First-principles data

crystal  case  functional  remark  result
unsupported (011) nanosheet comprising 16 cationic layers of m-ZrO₂ (P21/c)  nothing adsorbed on either face  r2SCAN+rVV10  not checked against measurements  ECoN in cation layer 1 from the surface (mean of both sides) 5.2; ECoN in cation layer 2 from the surface (mean of both sides) 6.4; ECoN in cation layer 3 from the surface (mean of both sides) 6.8; ECoN in cation layer 4 from the surface (mean of both sides) 6.7; ECoN in cation layer 5 from the surface (mean of both sides) 6.8; ECoN in cation layer 6 from the surface (mean of both sides) 6.7
free-standing Hf₀.₅Zr₀.₅O₂ slab (parent phase: polar orthorhombic Pca21, orientation: (101), cation layers: 8)  polar c axis, alternating Hf/Zr planes, 3 × (O → NH) per 37 Å² surface cell on each side  r2SCAN+rVV10  not checked against measurements; it may have no barrier to the lower form; only metastable  effective coordination number (ECoN) of cation layer 1 from the positive polar face 5.0; effective coordination number (ECoN) of cation layer 2 from the positive polar face 6.3; effective coordination number (ECoN) of cation layer 3 from the positive polar face 6.7; effective coordination number (ECoN) of cation layer 4 from the positive polar face 6.7; effective coordination number (ECoN) of cation layer 5 from the positive polar face 6.3; effective coordination number (ECoN) of cation layer 6 from the positive polar face 6.6
free-standing HfO₂ slab (parent phase: polar orthorhombic Pca21, orientation: (011), cation layers: 8)  P ∥ c, NH₂⁻(ads) on the P+ face and H⁺(ads) on the P− face, 1 of each per 37 Å² cell  r2SCAN+rVV10  not checked against measurements  effective coordination number (ECoN) of cation layer 1 from the positive polar face 5.6; effective coordination number (ECoN) of cation layer 2 from the positive polar face 6.5; effective coordination number (ECoN) of cation layer 3 from the positive polar face 6.8; effective coordination number (ECoN) of cation layer 4 from the positive polar face 6.7; effective coordination number (ECoN) of cation layer 5 from the positive polar face 6.8; effective coordination number (ECoN) of cation layer 6 from the positive polar face 6.7
unsupported slab model of β-Ga₂O₃(001) built from 6 cation layers of the C2/m crystal  orientation referred to a 12.2 Å × 3.0 Å × 5.8 Å cell, 2×1 periodic cell, after adsorption of 2 HCl per 37 Å² on each face  r2SCAN+rVV10  not checked against measurements  ECoN in cation layer 1 from the surface (mean of both sides) 4.8; ECoN in cation layer 2 from the surface (mean of both sides) 4.9; ECoN in cation layer 3 from the surface (mean of both sides) 4.9